Calculated properties

Calculations on RbCd₃HgAs₃ (Pmm2) with PBEsol+D3(BJ) (remark: doubtful: it includes the strain energy of another functional's geometry) yield a ΔE_mix vs. P4/mmm RbHg₄As₃ and P4/mmm RbCd₄As₃ of 7.468 meV per atom.